Calculated properties

MS-PBEl run on monoclinic CaV2O6 (calcium vanadium oxide) (space group C2/c, #15), (001) face, 8.3 Å film finished: ionization energy = 6.80 eV
r2SCAN+D3(BJ)+SOC run on alpha-Na2UO4(100), 14.2 Å film finished: ionization energy = 5.65 eV
HSE06 run on hexagonal YCuSi (yttrium copper silicide) (space group P63/mmc, #194), (11-20) face, 4.1 Å film finished: ionization energy = 3.90 eV
HSEsol+SOC run on tetragonal Cs2GeF2Cl4(100) (space group I4/mmm, #139), 3.5 Å film finished: ionization energy = 7.42 eV